Calculated properties

compound; case; functional; remark; arithmetic mean of the Cl-Mo ICOHP over added Cl atoms bonded to 1 Mo [eV]; mean Cl-Mo bond order (ICOBI) for added Cl bonded to 1 Mo
initially clean α-MoO3(010) surface after adsorption of 7.0 HCl molecules per nm²; surface area of 1.29 nm² per cell; r²SCAN+rVV10; "a rebuilt layer, which a real surface needn't reach; from a provisional projection; the slab may be too thin"; -4.82; 0.89